DFT results

With DFT-PBEsol, we obtain for rhombohedral In2Lu2N7Sc3 (R3m) a formation energy of -1.36 eV per atom. With AM05, we obtain for LaInSe2 (Pmn21) a formation energy of -1.34 eV per atom. Calculations on rhombohedral CNVZr (R-3m) with DFT-PBEsol yield a formation energy of -1.06 eV per atom. With AM05, we obtain for tetragonal IrLaScSr2 (P4/mmm) a formation energy of 0.14 eV per atom. With r2SCAN+D4+SOC, we obtain for trigonal Cd3Hg3Se5Te (P3m1) a formation energy of -0.48 eV per atom. Calculations on tetragonal MgPb2SnTe4 (P4mm) with DFT-HSE06 yield a formation energy of -0.52 eV per atom. With DFT-r2SCAN, we obtain for VMo2P3 (R32) a formation energy of -0.76 eV per atom. With DFT-PBEsol, we obtain for rhombohedral Cu5Ge (R32) a formation energy of -0.03 eV per atom. With DFT-PBEsol, we obtain for monoclinic CdHg3SSe2Te (Cm) a formation energy of -0.26 eV per atom. Calculations on triclinic Lu3S8Y (P1) with DFT-PBEsol yield a formation energy of -1.75 eV per atom. Calculations on trigonal CdHgSSe (P3m1) with DFT-PBEsol yield a formation energy of -0.40 eV per atom. Calculations on tetragonal Al3CaRu2 (P4/mmm) with DFT-HSE06 yield a formation energy of -0.62 eV per atom. With DFT-r2SCAN, we obtain for triclinic Ba3Hf2S7SeSr (P1) a formation energy of -2.12 eV per atom. With DFT (LDA), we obtain for orthorhombic CuNiTaW (Pmmm) (remark: doubtful: it includes the strain energy of another functional's geometry) a formation energy of 0.08 eV per atom. Calculations on cubic Al3Ta (Pm-3m) with DFT-HSE06 (remark: doubtful: it includes the strain energy of another functional's geometry) yield a formation energy of -0.19 eV per atom. Experiment gives Al3Ta (I4/mmm) a formation enthalpy of -95.3 kJ/mol, or -0.247 eV/atom (298 K, Knudsen effusion mass spectrometry). With DFT-PBEsol, we obtain for orthorhombic Be2O4Pd (Cmmm) a formation energy of -1.36 eV per atom.